First-principles data

Compound & Case & Functional & Remark & Fermi level below the valence band edge (undoped host with as many holes in jellium) [eV] \\
\hline
Ga-doped Si$_3$Ge (P-4m2, 1.5×10²¹ cm⁻³, 4.17% of Si sites substituted) & ordered alloy, periodic array of neutral dopants, site beside 2 Si and 2 Ge, at the undoped r2SCAN lattice, site symmetry mm2, no spin-orbit coupling & TASK on r²SCAN geometries & not checked against measurements; another form is close in energy, and other methods may prefer it & 0.478 \\